The reaction O-Hf(NEtMe)3* + tBuOH → O-Hf(NEtMe)2(OtBu)* + HNEtMe (co-reactant's ligand exchange; following O-H* + Hf(NEtMe)4 → O-Hf(NEtMe)3* + HNEtMe; the grafted Hf is bonded to one O and one OH of the surface) on α-cristobalite SiO$_2$(101) surface with a single-silanol density of 4.9 nm⁻² (slab model with a 1.63 nm² lateral cell) was studied in r²SCAN+rVV10 (remark: this method missed its lab check on barriers; a higher saddle may lie on the way; a lower path may exist), where its activation barrier (from the adsorbed state) equals 0.70 eV, its transition-state energy (relative to the separated reactants) equals -0.23 eV, its reverse barrier (from the adsorbed products) equals 1.16 eV and its overall barrier (largest rise from any state to a later one, desorption included) equals 0.83 eV.